Computed values

aqueous conversion of [Ag(C2O4)(OH)]²⁻ (linear, singlet, ligand bound by 1 carboxyl O) to [Ag(C2O4)(OH)]²⁻ (T-shaped, singlet, ligand bound by 2 carboxyl O), ligand, in any protonation state: oxalate; r2SCAN-D4/SMD//B3LYP-D4 with no outer waters (remark: not checked against measurements); standard Gibbs energy change (ΔG°, 25 °C) 8.2 kJ/mol